formula & space group & theory & result \\
\hline
ScNbCo2Sb2 & Pmn21 & r²SCAN shifted to the HSE06 gap & long-wavelength index of refraction 4.14; high-frequency dielectric constant 17.1; refractive index at a wavelength of 589 nm 5.67; long-wavelength birefringence 0.035; birefringence value (Δn) at λ = 589 nm 0.096; energy at which direct absorption first reaches 1 per micrometre 1.75 eV \\
CdTcO4Cl & C2/m & r²SCAN shifted to the HSE06 gap & long-wavelength index of refraction 1.91; high-frequency dielectric constant 3.66; refractive index at a wavelength of 589 nm 1.98; long-wavelength birefringence 0.033; birefringence value (Δn) at λ = 589 nm 0.036; Abbe's number 18 \\
SrAg2SiSe2S2 & C2 & r²SCAN shifted to the HSE06 gap & long-wavelength index of refraction 2.47; high-frequency dielectric constant 6.08; refractive index at a wavelength of 589 nm 2.64; long-wavelength birefringence 0.181; birefringence value (Δn) at λ = 589 nm 0.236; energy at which direct absorption first reaches 1 per micrometre 2.72 eV \\
Rb4Cd2PbGe & Amm2 & r²SCAN shifted to the HSE06 gap & long-wavelength index of refraction 3.30; high-frequency dielectric constant 10.9; refractive index at a wavelength of 589 nm 4.00; long-wavelength birefringence 0.642; birefringence value (Δn) at λ = 589 nm 2.274; energy at which direct absorption first reaches 1 per micrometre 0.83 eV \\
Rb2U3TcO12 & R-3m & r²SCAN shifted to the HSE06 gap & long-wavelength index of refraction 2.08; high-frequency dielectric constant 4.34; refractive index at a wavelength of 589 nm 2.19; long-wavelength birefringence 0.089; birefringence value (Δn) at λ = 589 nm 0.114; energy at which direct absorption first reaches 1 per micrometre 2.70 eV \\
Li2MnVF6 & R3 & r²SCAN+U shifted to the HSE06 gap & long-wavelength index of refraction 1.49; high-frequency dielectric constant 2.22; refractive index at a wavelength of 589 nm 1.50; long-wavelength birefringence 0.001; birefringence value (Δn) at λ = 589 nm 0.002; Abbe's number 65 \\
Na5SrNbP4 & Cc & r²SCAN shifted to the HSE06 gap & long-wavelength index of refraction 2.58; high-frequency dielectric constant 6.66; refractive index at a wavelength of 589 nm 3.28; long-wavelength birefringence 0.078; birefringence value (Δn) at λ = 589 nm 0.210; energy at which direct absorption first reaches 1 per micrometre 2.12 eV \\
NpBrCl2 & Cc & r²SCAN+rVV10 shifted to the HSE06 gap & long-wavelength index of refraction 1.83; high-frequency dielectric constant 3.35; refractive index at a wavelength of 589 nm 1.88; long-wavelength birefringence 0.120; birefringence value (Δn) at λ = 589 nm 0.153; Abbe's number 21 \\